When Fe on Zn's site at the I2 stacking fault on (0001) in ZnO (P63mc) (charge +1) is calculated with r2SCAN, the magnetic moment of Fe at the site nearest the fault plane is 4.01 μ_B and the magnetic moment of Fe far from the fault is 4.02 μ_B.

We ran HSE06 on near-interface Si_Ga plus H in an a-Al₂O₃/a-InGa₃Zn₂O₈ stack (2.0 Å into the amorphous InGa3Zn2O8 from interface 1) (remark: one site in one model; the passivant doesn't stay bonded at the defect; its depth differs with its charge; not checked against measurements) and found that its binding energy (positive if bound) relative to interstitial H 5.5 Å into the amorphous InGa₃Zn₂O₈, Fermi level at the VBM of amorphous InGa₃Zn₂O₈ is -0.25 eV, its H dissociation energy to interstitial H 5.5 Å into a-InGa₃Zn₂O₈, EF at mid-gap of a-InGa₃Zn₂O₈ is -0.25 eV and its energy to release H to an interstitial site 5.5 Å into amorphous InGa₃Zn₂O₈, Fermi level at the CBM of amorphous InGa₃Zn₂O₈ is -0.25 eV.